DFT results

α-cristobalite SiO2(101) with 4.9 ≡Si-OH per nm² (one OH per surface Si bearing it), etch step (*O)2(*S)SiF + HF(g) + NH3(g) → (*O)(*S)SiF2 + *OH + NH3(g) (HF breaking the Si-O back bond, with NH3 as the proton's relay; S in place of one of the site's O neighbours), 1.63 nm² supercell; r2SCAN+rVV10 (remark: the saddle covers only a later part of the step); lower bound on the barrier's imaginary frequency along the reaction coordinate at the transition state 70 cm^-1
hydrogen-terminated silicon (110) with one Si-H bond per top-layer atom, etch step (*Si)(*SiH)SiCl2 + HCl(g) → (*SiH)SiCl3 + *SiH (HCl breaking the Si-Si back bond; once the site has reacted with 1 HCl), cell area 1.25 nm²; r2SCAN+rVV10 (remark: so low a frequency is only rough); lower limit for the imaginary reaction-coordinate frequency of the activated complex 75 cm^-1